DFT results

We ran optB86b-vdW on the (100) surface of NaN3 (C2/m) (11.8 Å film) and found that its theoretical bandgap energy is 4.1 eV. When L10-ordered MnGa is calculated with PBE, the DOS within ~0.2 eV of EF is 0.470 states/eV per atom, the ⟨vF⟩ is 5.191 10⁵ m/s, the spin polarization ratio near the Fermi energy is -28.14 % and the largest single-site spin moment (m_max) is 2.472 Bohr magnetons.